Computed values

Crystal, Symmetry, Case, Theory, Remark, Result
"hydroxylated monoclinic HfO2(001), with 7.6 bridging OH per nm²", -, "reaction O-H* + GaMe3 → O-GaMe2* + CH4 (first ligand exchange), 1.06 nm² cell", HSE06-D3(BJ)//r2SCAN+rVV10, r2SCAN+rVV10 missed its lab check on barriers, "activation barrier (from the adsorbed state) 0.66 eV; transition-state energy (relative to the separated reactants) -0.58 eV; reverse barrier (from the adsorbed products) 0.91 eV; overall barrier (largest rise from any state to a later one, desorption included) 0.66 eV"
GaSb, F-43m, "screw-oriented perfect dislocation, Burgers vector 1/2⟨110⟩, line along ⟨110⟩, core structure: glide set, reconstructed with a double period, dipole array with cores 21 Å apart", r2SCAN meta-GGA, not checked against measurements, shortest Ga-Sb bond (at the core) 2.60 Å; longest Ga-Sb bond (at the core) 2.82 Å; Sb-Sb bond length (at the core) 3.01 Å; Ga-Ga bond length (at the core) 2.60 Å
Co/Si-terminated CoSi(100) with adsorbed SiO, -, -, detailed balance with unit sticking on r2SCAN+rVV10//rev-vdW-DF2, the same calculation in rev-vdW-DF2 missed its lab check on binding energies; the slab's lower magnetic state isn't used, log10 of the desorption rate constant in s⁻¹ (200 °C) -15.1; log10 of the desorption rate constant in s⁻¹ (300 °C) -9.6; log10 of the desorption rate constant in s⁻¹ (400 °C) -5.8
gas-phase ion-pair formation e⁻ + HfI(NMe2)3 → HfI(NMe2)2⁺ + NMe2⁻ + e⁻, -, -, PBE0-D3(BJ)//ωB97X-D3(BJ), not checked against measurements, thermochemical threshold energy at 0 K 9.64 eV
amorphous In-Ga-Zn oxide (In:Ga:Zn = 5:1:3), -, "In atom (bonded to 6 O; 3.95 Å from the defect) at an O vacancy (charge 0; the missing O was bonded to 1 Ga and 2 Zn; nearest metals Ga at 1.6 Å, Zn at 1.7 Å, Zn at 1.8 Å, In at 3.0 Å and Ga at 3.4 Å)", r2SCAN meta-GGA, "such values missed their lab check, which had only other elements; a learned potential made the glass", quadrupole coupling C_Q of ¹¹⁵In -131 MHz; field-gradient asymmetry η 0.89
yttrium replacing zirconium paired with a vacancy of oxygen at the 180-degree domain wall on (010) in polar orthorhombic (Pca21) ZrO2, -, "tetragonal mode preserved across the wall, polar layers in registry, charge state +1, defect pair at (0, 0, 0) and (-0.25, -0.25, 0.25) in the nonpolar parent cell, 3-fold coordinated O site, one pair per 54 Å² of wall, wall motion with O remaining inside its cation tetrahedron", r2SCAN+rVV10, not checked against measurements, barrier for the same area of wall without the defect 0.096 eV
a Si dangling bond (backed by two N and one O) near the interface of Si4O5N2 on Si(001), -, "4.1 Å into the amorphous Si4O5N2 from interface 1, total charge 0, reaction: Si-Cl + H2O → Si-OH + HCl", HSE06 hybrid DFT, one path at one site in one model; an end point may not be fully relaxed; not checked against measurements, energy of the transition state relative to the neutral passivated site alone and H2O in the gas 0.75 eV; energy of the final state relative to the neutral passivated site alone and H2O in the gas -0.02 eV
gaseous Ta(O)H, -, name: hydridooxotantalum, ωB97M-V without VV10//ωB97X-D3(BJ), a ground state's spin is unsure, dipole moment 4.19 D